Computed values

Calculations on the (114) surface of scheelite-type europium(II) molybdate with r2SCAN+U+rVV10 yield a WF of 4.09 eV.
Calculations on the (010) surface of Zr3MgN (Cmcm, #63) with DFT (r2SCAN) yield a WF of 3.44 eV.
With r2SCAN+rVV10, we obtain for the (113) surface of Zn2ScGe (P4/mmm, #123) a WF of 3.77 eV.
With r2SCAN+rVV10, we obtain for the (120) surface of YOsB4 (Pbam) a WF of 3.63 eV.
Calculations on the (12-32) surface of CuPd3Ca2 (R-3m, #166) with DFT (r2SCAN) yield a WF of 3.37 eV.
With DFT (r2SCAN), we obtain for the (112) surface of ReNb2Hf (Immm, #71) a WF of 4.48 eV.
Calculations on the (113) surface of Cu13Si2 (P-1, #2) with DFT (r2SCAN) yield a WF of 4.88 eV.
Calculations on the (01-18) surface of Zr5Pb2C3 (R-3m) with DFT (r2SCAN) yield a WF of 3.32 eV.
With DFT (r2SCAN), we obtain for the (017) surface of Cu4La3Si4 (Immm, #71) a WF of 3.54 eV.
Calculations on the (221) surface of HgY (Pm-3m, #221) with r2SCAN+rVV10 yield a WF of 3.45 eV.
With DFT (r2SCAN), we obtain for the (112) surface of Cd2RhY (Cmcm, #63) a WF of 3.84 eV.
Calculations on the (100) surface of Y5Si2Te2 (Cmce) with DFT (r2SCAN) yield a WF of 3.55 eV.